Calculated properties

r²SCAN gives interstitial O near the orthorhombic HfO2(100)/amorphous SiO2 interface (4.8 Å into the amorphous SiO2 from interface 1, bonded to 2 Si at charge 0, bonded to 2 Si at charge -2) (remark: one site in one model; the defect moves or rebonds away from this site; its depth differs with its charge; the same calculation in HSE06 missed its lab check) a defect charge transition energy (0/-2) above the valence band edge of orthorhombic HfO2 of 1.98 eV. TASK gives an O vacancy near the o-HfO2(100)/a-Al2O3 interface (5.1 Å into the amorphous Al2O3 from interface 2, at a site bonded to 3 Al) (remark: one site in one model; a metastable level in HSE06; the same calculation in HSE06 missed its lab check) a defect charge transition energy (+1/0) above the valence band edge of orthorhombic HfO2 of 2.81 eV.